formula & system & functional & remark & quadrupole coupling C_Q of ⁶⁷Zn [MHz] \\
\hline
amorphous InGaZnO$_4$ (a-InGaZnO$_4$) & Zn atom (bonded to 5 O at 1.97 to 2.20 Å), pristine, quenched model 3 & r2SCAN with semicore states & such values missed their lab check; a learned potential made the glass; the sign means little, as η is near 1 & 11.4 \\